DFT results

A-type La$_2$O$_3$, F$_{\mathrm{O}}$-Al$_{\mathrm{La}}$ pair, charge 0, spin 1/2, on the O site with 6 La at a mean 2.73 Å, about C1 symmetry, nucleus: La with 7 O at 2.33 to 2.74 Å, 6.68 Å from the atom with the most spin by DD-PBE0 on HSE06 geometries (remark: the cell is far too small for this state; the isotropic part lacks core polarization) => A$_{iso}$(¹³⁹La) 20.9 MHz, anisotropic ¹³⁹La hyperfine coupling constant b (A∥ = a + 2b) -0.36 MHz
monoclinic ZrO$_2$, Va$_{\mathrm{O}}$-La$_{\mathrm{Zr}}$ pair, charge 0, spin 1/2, on the O site with 3 Zr at a mean 2.09 Å, about C1 symmetry, nucleus: La with 7 O at 2.24 to 3.13 Å, part of the defect, 3.38 Å from the atom with the most spin by DFT-HSE06 (remark: hardly checked against measurements for such a metal; the isotropic part lacks core polarization) => A$_{iso}$(¹³⁹La) 337 MHz, anisotropic ¹³⁹La hyperfine coupling constant b (A∥ = a + 2b) 39.0 MHz